Computed values

Crystal  Space group  Case  Method  Remark  Surface energy γ [J/m2]
Cs2Se(010)  No. 43  19.2 Å thick film  HISS  doubtful: it includes the strain energy of another functional's geometry  0.1
Hf4SnGe  P4/mcc  (101) surface, 6.3 Å film  SevenNet-0 (machine-learned potential)  -  1.5
Ti5Cu(100)  No. 65  4.0 Å thick film  DFT (PBEsol)  -  1.8
TaPd2Cu(100)  No. 139  7.7 Å thick film  r²SCAN+SOC  -  2.3
Y2CrMnO6(010)  No. 14  8.5 Å thick film  DFT (PBEsol)  not the ground state  1.2
Ti4VFe5(110)  No. 123  8.2 Å thick film  r2SCAN meta-GGA  doubtful  2.3
MgHf2Zr(110)  No. 99  10.9 Å thick film  PET-OMAD-S (machine-learned potential)  -  1.5
FePt5(10-10)  No. 189  4.1 Å thick film  HSE06 hybrid DFT  doubtful: it includes the strain energy of another functional's geometry  2.0